Computed values

With r2SCAN-L, we obtain for AlHf2Ge4 (P-4m2) (remark: doubtful: it includes the strain energy of another functional's geometry) an energy of formation of -0.31 eV per atom. Calculations on the (100) surface of HgSe (Pmn21) (7.9 Å film) with LDA (remark: doubtful: it includes the strain energy of another functional's geometry) yield a surface energy of 0.11 J/m². As measured, bulk V2O5 (Pmmn) has a band gap of 2.2 eV. With HSE06, we obtain for the (100) surface of α-V2O5 (Pmmn) (3.5 Å film) a theoretical band gap of 4.52 eV. Calculations on a (100)-oriented Ni2SrSi surface (Pmmn) (6.0 Å film) with PBEsol yield a theoretical band gap of 0.00 eV. With PBEsol, we obtain for InCrO2 (R-3m) (remark: doubtful) a density of states within about 0.2 eV of the Fermi level of 0.321 states/eV per atom. With r²SCAN, we obtain for Ta4CoIr3Ge4 (Pm) a volume of 15.1 Å³ per atom. Calculations on a (0001)-oriented Mo4V surface (R-3m) (13.4 Å film) with r2SCAN+SOC yield a work function of 3.91 eV. With HSE06, we obtain for Ag_Mo in GaMo2C MAX phase (25% Ag) a density of states within about 0.4 eV of the Fermi level of 0.433 states/eV per atom. With HISS+SOC, we obtain for NiScLaP2 (P63mc) (remark: doubtful: the gap is so narrow that the bands may be crossed or inverted) a theoretical band gap of 0.14 eV. Calculations on CaLaPd2As2 (P-3m1) with vdW-DF3-opt1 (remark: doubtful: it includes the strain energy of another functional's geometry) yield an energy of formation of -1.13 eV per atom. With HSE06, we obtain for Li substituting for Ni in HfNi2Si2 (I4/mmm) (1 in 10) a substitution energy of 0.94 eV. Calculations on neutral Ti_Si (next to 2 Ir and 7 Ti) in Ir2Ti3Si3 (Cmcm) (48-atom cell) with r²SCAN yield a mean outward shift of the defect site's first shell of neighbours of 0.088 Å and a largest shift of a host atom of 0.123 Å. Calculations on Sc2BiTe (R3m) with r²SCAN yield a lattice constant a of 4.127 Å and a lattice constant c of 21.69 Å. With r²SCAN, we obtain for Al2Ir3Y (P6/mmm) a volume of 16.8 Å³ per atom. Calculations on zinc titanium nitride (ZnTiN2) (I-42d) with r²SCAN yield a lattice constant a of 4.576 Å and a lattice constant c of 9.132 Å. With vdW-DF-C09, we obtain for a (11-20)-oriented LuRbO2 surface (P63/mmc) (6.8 Å film) an electron affinity of 0.63 eV. Calculations on a (101) film of TaIr (about 11 Å thick ({210} on the underlying cubic axes)) with PBEsol yield a theoretical band gap of 0.00 eV. With PBEsol+DMFT, we obtain for the (100) surface of MnCo5Zn2 (I4/mmm) (4.0 Å film) a largest lasting moment of a d shell in the paramagnet of 3.892 μB and a largest instantaneous moment of a d shell of 3.979 μB. With PBEsol, we obtain for Ga_Sn in SnZnCa (F-43m) (1 in 8) a substitution energy of 0.73 eV. With HSE06, we obtain for Ba2InGa3O8 (R-3m) (remark: doubtful: it includes the strain energy of another functional's geometry) an energy of mixing from BaIn2O4 and BaGa2O4 in the Fd-3m structure of 0.776 meV/atom. Calculations on a (001)-oriented RhSbS surface (P213) (6.0 Å film) with HSE06 yield a theoretical smallest direct gap of 0.891 eV. Calculations on a neutral Al-on-Ga antisite (next to 1 As and 3 P) in Ga3Al5P4As4 (R3m) (48-atom cell, from the pure elements) with LDA (remark: doubtful: it includes the strain energy of another functional's geometry) yield a defect formation energy of -0.42 eV. Calculations on a neutral Li interstitial in Ba2Lu2O5 (Ima2) (36-atom cell) with WC (remark: doubtful) yield a net spin moment of the cell of 0.001 μB and a largest spin moment on one atom of 0.000 μB. Calculations on Sn2TiZrTe8 (Cm) with PET-OMAD-S (machine-learned potential) (remark: doubtful: it includes the strain energy of another functional's geometry) yield an energy of mixing from TiSnTe4 and ZrSnTe4 in the Cmc21 structure of 1.644 meV/atom.